a-InGaZnO (In:Ga:Zn = 2:1:3), In atom (neighbours O at 2.08, 2.19, 2.20, 2.28, 2.29 and 2.48 Å; nearest metal Zn at 3.05 Å), quenched structure 6, no defects / HSE06 ΔSCF on r2SCAN geometries (remark: not checked against measurements; a learned potential made the glass) / In 3d binding energy relative to the average for indium in the defect-free film: 0.26 eV
bare diamond(100), with symmetric dimers (2×1), O atom (in OH; bonded to H, and to C of the surface) of reacted H2O (split into OH (on C) and H (on C)), coverage 0.99 per nm² / PBEsol ΔSCF on r2SCAN+rVV10 geometries (remark: other products may be lower) / O 1s binding energy (referenced to the vacuum level of the adsorbate-free surface, calibrated to one measured line): 538.12 eV
1L-MoS2, one impact of a neutral 25 eV Cl atom, incidence: normal, impact parameters: 1.44 Å and 1.89 Å (two first-layer S atoms), slab temperature: 0 K, depth origin: topmost host atom, positive downward / r2SCAN molecular dynamics (remark: the total energy wasn't well conserved; one trajectory, not a mean) / instantaneous slab kinetic energy (t = 0.8 fs): 0.00 eV / instantaneous slab kinetic energy (t = 6.1 fs): 0.00 eV / instantaneous slab kinetic energy (t = 11.5 fs): 0.00 eV / instantaneous slab kinetic energy (t = 16.9 fs): 0.02 eV / instantaneous slab kinetic energy (t = 22.6 fs): 0.25 eV / instantaneous slab kinetic energy (t = 25.5 fs): 1.05 eV
OH-terminated Si(111) (one OH per top-layer Si), etch step (*Si)3Si(OH) + H2O(g) → (*Si)2Si(OH)2 + *SiH (H2O breaking the Si-Si back bond), supercell cross-section 1.15 nm² / r2SCAN+rVV10 / equilibrium length of the product's new Si-O bond: 1.67 angstrom / equilibrium length of the product's new Si-H bond: 1.49 angstrom
bare Ti(0001), N atom (in NH2; bonded to 2 H, and to 3 Ti of the surface) of the adsorbed product of the step NH3 → NH2* + H* (NH3 dissociates at a bond to H), coverage 0.84 per nm² / RPBE ΔSCF on r2SCAN+rVV10 geometries (remark: not checked against measurements; the product may have lower forms) / work-function-corrected N 1s binding energy shift vs. N with 3 bonded H neighbours in NH3 vapour (Φ of the adsorbate-free surface added): -2.76 eV
dissociation of adsorbed Al(CH3CH(CH2)CH3)I into adsorbed Al(CH3CH(CH2)CH3) and an adsorbed I atom on Al-terminated D023-ZrAl3(110) / RPBE//rev-vdW-DF2 (remark: this method puts whole depositions too far uphill) / surface reaction energy ΔE, each adsorbate in its own cell: -0.15 eV
Nb4N3 (space group I4/mmm), Os_i migration / DFT-r2SCAN (remark: not checked against measurements) / E_m in the (001) plane: 2.97 eV / E_m (3D), upper bound: 3.36 eV / solution energy at the highest saddle point, relative to bulk Os: 9.27 eV
the reaction SiI4* → SiI3* + I* on Mo/Si-terminated tetragonal MoSi2(110) / r2SCAN+rVV10//rev-vdW-DF2 (remark: not checked against measurements) / surface reaction energy ΔE, each adsorbate in its own cell: -0.88 eV
gas-phase ion-pair formation e⁻ + ScCl2(NMe2) → ScCl2⁻ + NMe2⁺ (rearranged) + e⁻ / B2GP-PLYP-D3(BJ)//ωB97X-D3(BJ) (remark: not checked against measurements) / thermodynamic threshold energy at 0 K: 8.22 eV
reactant complex of the gas-phase ligand exchange Cu(iPr-amd) + TiCl4 → CuCl + Ti(iPr-amd)Cl3, singlet; iPr-amd: N,N'-diisopropylacetamidinate / ωB97X-D3(BJ) / entropy relative to the separated reactants at 298 K and 1 bar: -174.5 J/(mol K) / length of the additional Cu-Ti bond between the two reactants: 2.62 angstrom / bond order (Mayer) of the additional Cu···Ti bonding interaction between the reactants: 0.38 / q_Hirshfeld (first reactant fragment): 0.08 e
α-cristobalite SiO2(101) with a single-silanol density of 4.9 nm⁻², reaction O-TaCl2(OH)2* + H2O → O-TaCl(OH)3* + HCl (co-reactant's ligand exchange; following O-H* + TaCl5 → O-TaCl4* + HCl and then O-TaCl4* + H2O → O-TaCl3(OH)* + HCl and then O-TaCl3(OH)* + H2O → O-TaCl2(OH)2* + HCl; the grafted Ta is bonded to one O and one OH of the surface), slab area 1.63 nm² per cell / r2SCAN+rVV10 / change in outward dipole moment per cell from the pre-reaction to the post-reaction surface (any gaseous product removed): 0.13 e Å
gaseous GaCl3(OMe2), name: trichloro(dimethyl ether)gallium / binary-encounter-Bethe (BEB) theory on G0W0 levels//ωB97X-D3(BJ) (remark: not checked against measurements) / Maxwellian EII rate coefficient at kT_e = 2 eV: 3.4e-16 m³/s / Maxwellian EII rate coefficient at kT_e = 3 eV: 3.4e-15 m³/s / Maxwellian EII rate coefficient at kT_e = 5 eV: 2.5e-14 m³/s / Maxwellian EII rate coefficient at kT_e = 10 eV: 1.3e-13 m³/s
interstitial oxygen near the interface between SiO2 and Si(111), 0.6 Å on the Si side of interface 1, coordinated by 2 Si at charge 0 and by 2 Si at charge -2 / DFT-r2SCAN (remark: one site in one model; shallow levels aren't counted) / most stable charge state over the full Si bandgap: 0.00 e
zinc-blende SiGe (space group F-43m), Ta on Si's site, an ordered alloy, charge 0, spin 1/2, about D2d symmetry, nucleus: Ge with 4 Si at 2.39 to 2.40 Å, 6.07 Å from the atom with the most spin, mean of 8 alike / DD-PBE0 on HSE06 geometries (remark: the isotropic part lacks core polarization) / a_iso(⁷³Ge): -0.42 MHz / b(⁷³Ge) (hyperfine tensor with A∥ = a + 2b): -0.10 MHz
a-InGaZnO (In:Ga:Zn = 5:1:3), Zn atom (neighbours O at 1.93, 1.94 and 1.96 Å; H at 1.70 Å; nearest metal In at 2.96 Å; 1.7 Å from the defect) at interstitial H (charge -1; as H on metal; nearest metals Zn at 1.7 Å, In at 1.9 Å, Zn at 2.5 Å, Ga at 2.9 Å and In at 3.2 Å) / HSE06 ΔSCF on r2SCAN geometries (remark: not checked against measurements; a learned potential made the glass; usually not the lowest form at this charge; without the cell's charged background, about 0.2 eV higher per unit of positive charge) / Zn 2p binding energy relative to the average for zinc in the defect-free film: 0.17 eV
m-ZrO2, vanadium replacing Zr, M_tot = 0 μ_B at q = +1, M_tot = 1 μ_B at q = 0 / HISS (remark: the host also self-traps holes; such barriers missed their lab check, and real ones can be far lower) / classical activation energy for hole capture at charge 0, from the CC diagram: 0.13 eV / Marcus hole-capture barrier, q = 0: 0.06 eV
W2C (space group P-31m), Ga at an interstitial site / RPBE on r2SCAN geometries (remark: not checked against measurements) / E_sol(Ga) vs. bulk Ga: 4.80 eV
a free-standing (001) film of 6 cation layers cut from polar orthorhombic (Pca21) Hf0.5Zr0.5O2, polar axis c, Hf and Zr in alternate planes, with 1 × (Cl⁻ added on the positive face and H⁺ added on the negative face) per 26 Å² cell / r2SCAN+rVV10 (remark: not checked against measurements; rough, as the bare film leaves this phase) / adsorption energy ΔE_ads of HCl on the bare slab, normalized per pair of surface charges added (negative if stabilizing): -1.394 eV
F-43m phase of BAs with Si-for-As substitution at 6.25% of the As positions (doping level 2.3×10²¹ cm⁻³), periodically repeated neutral dopants, lattice constants fixed at the undoped r2SCAN values, no SOC / DFT-r2SCAN (remark: the same calculation in HSE06 missed its lab check) / hole effective mass from the plasma frequency: 0.389 m_0 / ω_p (unscreened): 2.84 eV
amorphous SiOC (9 at.% C, no H, modeled as Si42C10O64), reaction Si-O + HBr → Si-Br + H-O of one molecule with one Si-O bond, scission of one 1.68 Å bond chosen for its low-lying transition state, with 3 O and 1 C around the attacked silicon and 2 Si subtending 125° at the leaving oxygen / r2SCAN+rVV10 (remark: this method missed its lab check on reaction energies; the glass is a bond-switching model) / ΔG_r (T = 25 °C, p_i = 1 bar for every gas): -0.35 eV / ΔG_r (T = 400 °C, p_i = 1 bar for every gas): 0.22 eV / ΔG_r (T = 900 °C, p_i = 1 bar for every gas): 0.94 eV
amorphous Ga-Zn oxide (Ga:Zn = 1:1), Zn atom (bonded to 4 O; 3.52 Å from the defect) at interstitial H (charge +1; as a hydroxyl; nearest metals Zn at 2.5 Å, Ga at 2.5 Å, Ga at 2.5 Å, Ga at 2.6 Å and Zn at 2.8 Å) / HSE06 on r2SCAN geometries (remark: such values missed their lab check; a learned potential made the glass; includes a lasting rearrangement of the glass) / nuclear quadrupole coupling constant C_Q of ⁶⁷Zn: 19.4 MHz
a-InGaZnO (In:Ga:Zn = 3:1:2), O atom (bonded to 2 In and 1 Zn; to 3 In and 1 Zn without the defect; 2.69 Å from the defect) at an O vacancy holding two H (charge +2; as one H on metal and a hydroxyl; the missing O was bonded to 4 In; nearest metals In at 2.1 Å, In at 2.3 Å, In at 2.3 Å, In at 2.6 Å and Ga at 3.5 Å) / DFT-r2SCAN (remark: such values missed their lab check; a learned potential made the glass) / ¹⁷O QCC (C_Q): 1.42 MHz / electric field gradient asymmetry parameter: 0.34
bare Mo(110), one impact of a neutral 25 eV Kr atom, incident along the normal, on a line that passes 0.87 Å from Mo at the top and 0.84 Å from Mo 2.1 Å below the top, slab at 0 K / r2SCAN molecular dynamics (remark: not checked against measurements; one trajectory, not a mean) / residual broken-bond count in the slab: 0.00
reaction TaCp2* → Ta(cyclo[CCHCHCHCH])(Cp)* + H* on N-terminated ε-TaN(10-11) / optB88-vdW//rev-vdW-DF2 (remark: this method puts whole depositions too far uphill; an adsorbate's ring lies on the surface, and has nearly left its metal) / surface reaction energy ΔE, each adsorbate in its own cell: -1.20 eV
In-Zn-O in the amorphous phase (In:Zn at. ratio 1:5), In atom (neighbours O at 2.15, 2.16, 2.21, 2.22, 2.26 and 2.31 Å; nearest metal Zn at 2.98 Å; 5.68 Å from the defect) at an O vacancy holding one H (charge 0; as H on metal; the missing O was bonded to 1 In and 3 Zn; nearest metals Zn at 1.9 Å, Zn at 2.2 Å, Zn at 2.2 Å, In at 2.7 Å and Zn at 3.1 Å) / LAK on r2SCAN geometries (remark: not checked against measurements; a learned potential made the glass; it may ionize in a larger cell; the isotropic part lacks core polarization; this form is never the stable one in HSE06) / isotropic ¹¹⁵In HFCC: 45.8 MHz / principal value of A(¹¹⁵In) with the smallest magnitude: 45.6 MHz / ¹¹⁵In A-tensor principal value (middle by absolute value): 45.8 MHz / principal value of A(¹¹⁵In) with the largest magnitude: 46.0 MHz
N vacancy near the interface of Si3N4 on polar GaN surfaces, a-Si3N4/GaN(000-1) N-face, interface 2, 3.7 Å into the a-Si3N4, site bonded to 3 Si / DFT-HSE06 (remark: one site in one model; the carrier is trapped on other atoms nearby) / net spin moment of the cell at charge 0: 1 μ_B / smallest Si-Si interatomic distance across the vacant site (charge state 0): 2.25 angstrom / max. Hirshfeld spin per atom (N, q = 0): 0.65 μ_B
CH3CH(CH3)NCCH2 adsorbed on Al/Cu-terminated η2-CuAl(001) (axes b < c < a) / r2SCAN+rVV10//rev-vdW-DF2 (remark: the same calculation in rev-vdW-DF2 missed its lab check) / adsorption energy ΔE_ads (exothermic negative): -2.79 eV / formation energy (gas-phase references: CH4, NH3, H2): 4.11 eV
ZrB2 (space group P6/mmm), Y migration by the vacancy mechanism, on Zr's site, paired with a vacancy of Zr / PBEsol on r2SCAN geometries (remark: not checked against measurements; may not be converged with the cell's size) / impurity–vacancy binding energy (positive if attractive): -0.17 eV
In-Zn-O in the amorphous phase (In:Zn at. ratio 1:1), O atom (bonded to 4 Zn; to 3 Zn without the defect; 2.62 Å from the defect) at an O vacancy with one H 2.2 Å away (charge -1; as H on metal; the missing O was bonded to 2 In and 1 Zn; the metals nearest to the vacant site are Zn at 1.7 Å, In at 1.7 Å, In at 1.9 Å, Zn at 3.1 Å and Zn at 3.5 Å) / HSE06 on r2SCAN geometries (remark: such values missed their lab check; a learned potential made the glass; it may ionize in a larger cell; metals trap two of the electrons, and in HSE06 such forms are almost never as stable as charge +1) / ¹⁷O QCC (C_Q): 3.55 MHz
interstitial hydrogen near the interface between Al2O3 and Si(001), 0.1 Å into the Si from interface 1, the upper (001) face of Si against Al2O3, bonded to 1 O at charge +1, bonded to 1 Si at charge -1 / DFT-HSE06 (remark: one site in one model) / net spin moment of the cell at charge +1: 0.00 μ_B / shortest bond distance from the H atom, to a neighbouring O, charge state +1: 0.979 angstrom / IAO charge of the H atom, charge state +1: 0.42 e
reaction AlCpCl* → AlCl* + (Cp)* on Al/Cu-terminated θ-CuAl2(101) / optB88-vdW//rev-vdW-DF2 (remark: the same calculation in rev-vdW-DF2 missed its lab check) / forward activation barrier from the adsorbed reactant: 0.39 eV
Si–H bond cleavage in the silicon cluster model Si(SiH3)F2-H by NH2O⁻ in aqueous solution, 3 additional explicit waters, etchant concentration 1 mol/L, associative mechanism, alternative to the lowest-energy path located / DLPNO-CCSD(T)/CBS//B3LYP-D4 plus ωB97M-V/SMD solvation (remark: this method missed its lab check; rough, as a constrained structure stands in for a saddle) / activation free energy at 25 °C (largest rise from the reactants or any earlier minimum): 67.7 kJ mol⁻¹